The etch step (*Si)SiF3 → *SiF + SiF2(g) (SiF2 leaving; once the site has reacted with 2 HF) on Si(100)-(2×1):H with one H on each dimer atom (1.18 nm² surface cell) was studied in ωB97M-V//r2SCAN+rVV10 with a CCSD(T) cluster correction (remark: r2SCAN+rVV10 missed its lab check on barriers), where its ΔE‡ equals 2.34 eV, its reverse barrier from the adsorbed products equals 0.58 eV and its overall activation barrier including product desorption (maximum energy increase from any state to a subsequent one) equals 2.34 eV.
Within r2SCAN+rVV10, the reaction O-H* + Mo(C6H6)2 → O-Mo(C6H6)(C6H6·H)* at a full inhibitor layer of bis(dimethylamino)dimethylsilane (bound by SiMe2(NMe2)2 + H* → SiC4H12N* + C2H7N; 2.1 per nm²), less one molecule per cell, on amorphous SiO2 with 4.1 OH/nm² (1.45 nm² supercell) (remark: not checked against measurements; a spectator ligand has slipped on or left its metal; one patch of a glass that a learned potential made; the reference layer relaxed to a lower form; the slab has a lower form) is found to have a surface reaction barrier starting from the adsorbed state of 2.03 eV.